Computed values

When Y4BiAsO4 in C2/m (-1.5% uniaxial strain along [010]) is calculated with MACE-MPA-0 (machine-learned potential), the ΔE vs. the undeformed cell is 1.151 meV per atom and the uniaxial normal stress (compression negative) is -1.250 GPa.

We ran HSE06 hybrid DFT on Na2NiAlF7 weberite (+2.4% shear strain between [100] and [001]) and found that its theoretical bandgap is 6.3 eV.